First-principles data

formula	symmetry	system	method	result
tetragonal Al4Ag8Y	I4/mmm	neutral Al-site vacancy (V_Al), Al-rich	DFT-r2SCAN	formation energy 1.38 eV
triclinic Ti7Mg3NaSiO16	P1	-	r2SCAN+U	density 3.83 g/cm³; energy above competing phases 39 meV/atom